First-principles data

Q: What does r²SCAN give for a Ga atom (bonded to 5 O; 2.99 Å from the defect) at interstitial H (charge -1; as H on metal; nearest metals Ga at 1.6 Å, Ga at 1.9 Å, Ga at 2.8 Å, Ga at 2.9 Å and Ga at 2.9 Å) in Ga2O3 in the amorphous phase (remark: such values missed their lab check; a learned potential made the glass; usually not the lowest form at this charge; the sign means little, as η is near 1)?
A: The gallium-71 quadrupolar coupling C_Q is -19.2 MHz and the electric-field-gradient (EFG) asymmetry η is 0.90.

Task: estimate the HSE06 result for a vacancy of As in zinc-blende GaAs (F-43m) (in its lowest form at each charge).
Answer: triply degenerate eigenvalue of the elastic dipole tensor (q = +3, E_F = E_v, > 0 for dilatation of the crystal) 11.9 eV

Task: estimate the scalar-relativistic r2SCAN result for the Cr–Rh pair (neutral atoms, isolated) (lowest state found, classical two-body scattering using the repulsive portion of V(R), COM collision energy) (remark: not checked against measurements).
Answer: momentum-transport cross section for collisions at 100 eV 3.66 Å², momentum-transport cross section for collisions at 300 eV 2.38 Å², momentum-transport cross section for collisions at 1000 eV 1.36 Å² and momentum-transport cross section for collisions at 3000 eV 0.716 Å²

Task: estimate the LAK on r2SCAN geometries result for an O atom (bonded to 2 In, 1 Ga and 1 Zn; 2.95 Å from the defect) at an O vacancy holding one H (charge +1; as H on metal; the missing O was bonded to 2 In and 1 Ga; nearest metals Ga at 1.8 Å, In at 2.3 Å, In at 2.4 Å, Ga at 3.3 Å and Zn at 3.4 Å) in a-InGaZnO4 at a low density of 4.75 g/cm³ (remark: such values missed their lab check; a learned potential made the glass; the sign means little, as η is near 1).
Answer: ¹⁷O quadrupole coupling C_Q (eQV_zz/h) 2.34 MHz

Task: estimate the PBEsol on HSE06 geometries result for a substitutional carbon impurity at the oxygen site in alpha-quartz silica (charge +1, spin 1/2, about C1 symmetry, nucleus: O with 1 C at 1.38 Å and 1 Si at 1.67 Å, 1.38 Å from the atom with the most spin) (remark: this charge is never the stable one).
Answer: ¹⁷O isotropic hyperfine coupling constant -7.63 MHz, b(¹⁷O) in A∥ = a + 2b -27.2 MHz, ¹⁷O C_Q -9.57 MHz and N↑ − N↓ in the atom's Voronoi cell 0.158 electrons

Task: estimate the LAK on r2SCAN geometries result for an H atom (neighbours Ga at 1.56 Å (which has 3 O), Zn at 1.98 Å (4 O), Zn at 2.03 Å (4 O); nearest O at 2.36 and 2.45 Å) at an O vacancy holding one H (charge 0; as H on metal; the missing O was bonded to 2 Ga and 2 Zn; nearest metals Zn at 1.8 Å, Ga at 1.9 Å, Zn at 2.2 Å, Ga at 2.3 Å and Ga at 3.2 Å) in non-crystalline Ga-Zn oxide of metal composition Ga:Zn = 5:1 (remark: not checked against measurements; a learned potential made the glass; this form is never the stable one in HSE06).
Answer: ¹H isotropic hyperfine parameter a 9.9 MHz, smallest-magnitude principal value of the ¹H hyperfine tensor 8.7 MHz, ¹H A-tensor principal value (middle by absolute value) 9.3 MHz and largest-magnitude principal value of the ¹H hyperfine tensor 11.9 MHz

Task: estimate the ωB97M-V//ωB97X-D3(BJ) result for the gas-phase DEA reaction AlCl2Br + e⁻ → AlCl2 + Br⁻ (remark: not checked against measurements).
Answer: reaction threshold energy from thermochemistry at 0 K 1.00 eV

Task: estimate the transition-state theory on rev-vdW-DF2//r2SCAN+rVV10 result for the reaction H* + H* → H2(g) (recombinative desorption) at two top atoms that surface each other across a trough (Ge-H and Ge-H) on hydrogen-terminated Si(110) surface (1.25 nm² surface cell) (remark: r2SCAN+rVV10 missed its lab check on barriers).
Answer: common logarithm of the reaction rate constant over the barrier (s⁻¹) at T = 400 °C 2.0, common logarithm of the reaction rate constant over the barrier (s⁻¹) at T = 600 °C 4.9, common logarithm of the reaction rate constant over the barrier (s⁻¹) at T = 800 °C 6.8 and common logarithm of the reaction rate constant over the barrier (s⁻¹) at T = 1000 °C 8.0

Q: What does r²SCAN give for a substitutional arsenic impurity at the carbon site in 4H-silicon carbide (4H host, defect with net charge +1 on the hexagonal carbon lattice site)?
A: The separation between the arsenic atom and each of its 3 nearest silicon atoms is 2.19 Å, the radial force constant k_r between As and each of its 3 nearest Si neighbours is 15.6 eV/Å², the interatomic distance r(As–Si) to the 4th closest Si atom is 2.20 Å and the spring constant along the line from arsenic to the 4th closest silicon atom is 14.6 eV/Å².

Task: estimate the B2GP-PLYP-D3(BJ)//ωB97X-D3(BJ) result for F⁻ formation from gaseous PF5 by electron-induced ion-pair dissociation, leaving PF4⁺ (remark: not checked against measurements).
Answer: reaction threshold energy from thermochemistry at 0 K 9.70 eV

Task: estimate the HSE06-D3//r2SCAN+rVV10 result for acetone adsorbed on bare monoclinic HfO2(-111) (coverage 0.76 per nm², intact) (remark: a bond of the surface opens).
Answer: energy of adsorption, negative when adsorption is favorable -1.79 eV

Q: What does transition-state theory on r2SCAN+rVV10 give for the reaction O-[C5H13O2Si]* + MoO2Cl2 → O-MoOCl2(O[C5H13O2Si])* at a full inhibitor layer of trimethoxy(propyl)silane (bound by Si(nPr)(OMe)3 + H* → SiC5H13O2* + CH4O; 2.0 per nm²) on a-TiO2 slab with 4.1 surface OH per nm² (1.46 nm² supercell, gas pressure 10 Pa) (remark: not checked against measurements; an unconfirmed saddle; one patch of a glass that a learned potential made; the product can fall back, so it assumes a further step that takes 1 s; with estimated vibrations)?
A: The log10(r_net / s⁻¹) per site at 250 °C, competing reactions neglected is -8.6, the log10(r_net / s⁻¹) per site at 400 °C, competing reactions neglected is -9.8 and the log10(r_net / s⁻¹) per site at 550 °C, competing reactions neglected is -10.5.

Q: What does transition-state theory on HSE06-D3(BJ)//r2SCAN+rVV10 with a ωB97M-V cluster correction give for the etch step (*Ge)(*GeH)2GeH + HF(g) → (*Ge)(*GeH)GeHF + *GeH2 (HF breaking the Ge-Ge chain bond) on H-covered Ge(110) with one adatom bound to each topmost Ge (1.36 nm² surface cell) (remark: r2SCAN+rVV10 missed its lab check on barriers)?
A: The log10 of the forward rate per vacant site (s⁻¹) from the gas at a reactant partial pressure of 1 Torr and 25 °C is -29.2, the log10 of the forward rate per vacant site (s⁻¹) from the gas at a reactant partial pressure of 1 Torr and 250 °C is -15.2, the log10 of the forward rate per vacant site (s⁻¹) from the gas at a reactant partial pressure of 1 Torr and 600 °C is -7.7 and the log base 10 of the per-second reaction rate constant of the adsorbed species at 25 °C is -22.0.

Task: estimate the PBEsol result for pseudomorphic Al on bare TiC(100) (remark: the same calculation in r2SCAN+rVV10 missed its lab check on wetting).
Answer: energy change per atom on transferring metal from its unstrained bulk to monolayer 1 (negative when it wets) -0.32 eV, energy cost per atom of growing monolayer 2 from strain-free bulk metal -0.11 eV, energy cost per atom of growing monolayer 3 from strain-free bulk metal 0.27 eV, formation energy of the first monolayer per unit area, from the bulk metal and the bare substrate -0.55 J m-2 and first-layer binding energy per atom with respect to isolated gas-phase atoms (positive if bound) 4.13 eV

Task: estimate the r²SCAN result for gold in place of an tantalum atom in amorphous Cu50Ta50 (mean across local environments, one per site) (remark: not checked against measurements; a learned potential made the glass; only 2 sites gave a value; sites were chosen for an easy hop of the host's atom).
Answer: solute–vacancy binding energy for an adjacent Ta vacancy (positive = attraction) 0.04 eV and migration barrier into a neighboring Ta vacancy 0.52 eV

Q: What does r2SCAN+rVV10 give for the reaction O-H* + Hf(NMe2)4 → O-Hf(NMe2)3* + HNMe2 (Hf(NMe2)4 = tetrakis(dimethylamido)hafnium) on a-Ta2O5 slab with 4.7 surface OH per nm² (1.27 nm² supercell) (remark: not checked against measurements; one patch of a glass that a learned potential made; the slab has a lower form)?
A: The adsorbed-product state energy with respect to the isolated reactants is -2.66 eV, the reaction energy between isolated reactants and isolated products is -1.81 eV and the by-product desorption energy is 0.85 eV.

Task: estimate the r²SCAN result for the complex formed by a substitutional germanium impurity at the silicon site and an interstitial oxygen atom in β-silicon nitride (in the q = 0 charge state) (remark: such values missed their lab check).
Answer: initial-state ΔBE(N 1s) vs. defect-free crystal (single atom at r = 1.1 Å from defect center) 2.60 eV, initial-state ΔBE(N 1s) vs. defect-free crystal (single atom at r = 2.0 Å from defect center) 0.14 eV, initial-state ΔBE(Si 2p) vs. defect-free crystal (single atom at r = 2.3 Å from defect center) 0.38 eV, initial-state ΔBE(N 1s) vs. defect-free crystal (single atom at r = 2.4 Å from defect center) 0.31 eV, initial-state ΔBE(Si 2p) vs. defect-free crystal (single atom at r = 2.5 Å from defect center) 0.25 eV and initial-state ΔBE(Si 2p) vs. defect-free crystal (single atom at r = 2.7 Å from defect center) 0.03 eV

Task: estimate the r²SCAN result for Hf0.5Zr0.5O2 (polar orthorhombic Pca2₁) doped with Zn on 9.38% of the cation sublattice and charge-balanced by vacancies on 4.69% of O sites (fully relaxed, single Zr15Hf14Zn3O61 SQS) (remark: not checked against measurements).
Answer: average ion-clamped dielectric constant ε_∞ 4.76

Task: estimate the ωB97M-V//r2SCAN+rVV10 result for the ligand transfer F* + HCl → Cl* + HF, which hands Cl to a top Al atom (originally bonded to 5 F) on amorphous AlF3 (1.39 nm² cell) (remark: r2SCAN+rVV10 missed its lab check on barriers; a higher saddle may lie on the way; one site of one small amorphous model; the barrier may be largely the molecule's release from another site).
Answer: activation energy from the adsorbed state 1.03 eV, saddle-point energy relative to the separated reactants 0.27 eV, reverse activation barrier relative to the adsorbed products 0.16 eV and overall activation barrier including product desorption (maximum energy increase from any state to a subsequent one) 1.06 eV

Q: What does ωB97M-V//ωB97X-D3(BJ) give for the gas-phase DEA reaction GeH2(CF3) + e⁻ → GeH(CF3) + H⁻ (remark: not checked against measurements)?
A: The reaction threshold energy from thermochemistry at 0 K is 1.47 eV.

Task: estimate the r2SCAN+rVV10 result for Bi substituting for Te in free-standing monolayer 2H-MoTe2.
Answer: ground-state charge for electron chemical potential at midgap -1 e

Q: What does HSE06 on r2SCAN geometries give for a Ga atom (bonded to 4 O; 3.02 Å from the defect) at interstitial H (charge -1; as H on metal; nearest metals In at 1.9 Å, In at 2.0 Å, Ga at 3.0 Å, In at 3.1 Å and In at 3.4 Å) in non-crystalline In-Ga oxide of metal composition In:Ga = 3:1 (remark: such values missed their lab check; a learned potential made the glass; usually not the lowest form at this charge; includes a lasting rearrangement of the glass)?
A: The gallium-71 quadrupolar coupling C_Q is -15.3 MHz.

Task: estimate the r²SCAN result for an O atom (bonded to 3 In and 1 Zn; 2.72 Å from the defect) at an O vacancy holding one H (charge -1; as H on metal; the missing O was bonded to 4 In; nearest metals In at 1.9 Å, In at 2.2 Å, In at 2.3 Å, In at 2.7 Å and Zn at 2.9 Å) in amorphous In-Zn oxide (In:Zn = 1:2) (remark: such values missed their lab check; a learned potential made the glass; it may ionize in a larger cell; metals trap two of the electrons, and in HSE06 such forms are almost never as stable as charge +1; the sign means little, as η is near 1).
Answer: ¹⁷O quadrupole coupling C_Q (eQV_zz/h) 2.90 MHz and electric-field-gradient (EFG) asymmetry η 0.94

Q: What does RPBE give for S substituting for Ni at the Σ7 (321)[-111] symmetric tilt grain boundary in CsCl-type NiAl (one solute atom per 0.92 nm²) (remark: not checked against measurements)?
A: The change in ideal work of separation per segregant atom, Rice-Wang thermodynamic model, segregant remaining at its as-fractured site (negative if embrittling) is -1.74 eV.